Calculated properties

formula  symmetry  functional  remark  formation energy from the elements [eV/atom]
Sc<sub>2</sub>AsSe  R-3m  r2SCAN+SOC  doubtful: it includes the strain energy of another functional's geometry  -1.78